DFT results

NiPtS2Br2 (R-3m, No. 166)
functional: Boltzmann equation in r²SCAN+rVV10
remark: without scattering by spins
κL,max/κL,min (r2SCAN+vdW, 300 K): 50.2
smallest eigenvalue of the κL tensor at 300 K (r2SCAN-BTE): 0.82 W/(m·K)
r2SCAN BTE lattice thermal conductivity at 300 K, averaged over x, y and z: 27.72 W/(m·K)

Mg2HgTe3 (Cc, No. 9)
functional: Boltzmann equation in r²SCAN+rVV10
κL,max/κL,min (r2SCAN+vdW, 300 K): 1.3
smallest principal value of the lattice thermal conductivity tensor at 300 K from r²SCAN with van der Waals interactions: 1.01 W/(m·K)
r2SCAN+vdW average phonon linewidth-to-frequency ratio at 300 K: 2.9 %
r2SCAN BTE lattice thermal conductivity at 300 K, averaged over x, y and z: 1.17 W/(m·K)